Bi2La2PSc2 [I4/mmm] | PBEsol | average volume per atom 27.8 Å³ per atom
Ca5Ga2Al [Fmmm], In substituting for Ga, 1 in 8 | LDA | D(E) averaged from about 0.4 eV below to about 0.4 eV above EF 0.874 states/eV per atom
NiRhSb2Ti2 [R3m], neutral v_Ti (10-fold site), 24-atom supercell, elemental reference states | SevenNet-0 (machine-learned potential) | defect formation enthalpy ΔHf 1.21 eV
Ruddlesden–Popper Ba3O7Sn2, vanadium dopant on a Sn site, 1 of 4 replaced | r2SCAN+rVV10 | total magnetization of the cell 1 Bohr magnetons | maximum site-projected spin moment 0.832 Bohr magnetons
TiAl3-type Pt3V (100), d_slab = 5.8 Å | MEAM (force field) | surface energy 2.59 J/m2
Cu4Si2Y3 [C2/m] | r²SCAN | D(E) averaged from about 0.2 eV below to about 0.2 eV above EF 0.382 states/eV per atom
Ca3MnN3 [Cmcm], neutral v_N (6-fold site), 56 atoms per supercell | r2SCAN-L (remark: doubtful) | total magnetization of the cell 1 Bohr magnetons
Sb2SeTe2 [P21/m], sheet, 1 layer | HSE06+D3 | ionization potential 5.43 eV
AuP4Sn5 (110) [I4/mmm], d_slab = 11.1 Å | r²SCAN | vacuum work function 4.52 eV
InNScY2 [P4/mmm] | HSEsol | D(E) averaged from about 0.4 eV below to about 0.4 eV above EF 0.412 states/eV per atom
CoHfNiZr (110) [Amm2], d_slab = 7.6 Å | mBEEF | vacuum work function 4.02 eV
Ir (iridium) | LDA | D(E) averaged from about 0.4 eV below to about 0.4 eV above EF 0.951 states/eV per atom
C4HfNbTi2 (010) [Cm], d_slab = 7.8 Å | PBEsol | D(E) averaged from about 0.2 eV below to about 0.2 eV above EF 0.324 states/eV per atom
O3RuTi (100) [P21/m], d_slab = 10.4 Å | r²SCAN | electron affinity (EA) 5.43 eV
BeTe2Zn (010) [Cm], d_slab = 6.2 Å | PBEsol | calculated direct band gap 1.523 eV
Li2O [Fm-3m], Be substituting for Li, 1 in 32 | HSE06 (remark: doubtful) | substitution energy E_sub 3.12 eV
N8Nb3Ta4Zr [P3m1], C_N (site 7 of 8), 4.17% C doping | r²SCAN | D(E) averaged from about 0.4 eV below to about 0.4 eV above EF 0.260 states/eV per atom
ClO3PbV [Pnma], neutral Va_O (2-fold site), 48-atom supercell, elemental reference states | PBEsol | defect formation enthalpy ΔHf 2.88 eV
AlCuMg2 [P4mm] | MACE-MPA-0 (machine-learned potential) | lowest zone-center optical phonon frequency (negative if imaginary) 118.8 1/cm
NiPdPt2Zr4 [Pm] | LAK (remark: doubtful: it includes the strain energy of another functional's geometry) | energy of mixing ΔE_mix (reference states: Zr2PtPd and Zr2PtNi, both in space group Pmn21) 0.702 meV/atom
N4Nb2TaTi [P4mm] | r2SCAN+SOC | D(E) averaged from about 0.4 eV below to about 0.4 eV above EF 0.422 states/eV per atom
Al4CO4 (aluminium tetraoxycarbide) [Cmc21], (110) facet, d_slab = 9.6 Å | optB88-vdW (remark: doubtful: it includes the strain energy of another functional's geometry) | surface energy 2.74 J/m2
BPd6SiSr2 [C2/m], neutral O_i, 30-atom supercell, elemental reference states | HSE06 (remark: doubtful: it includes the strain energy of another functional's geometry) | defect formation enthalpy ΔHf -1.94 eV
Li5NBr2 [Immm], (010) surface, 14.9 Å film | r²SCAN | electron affinity (EA) 1.53 eV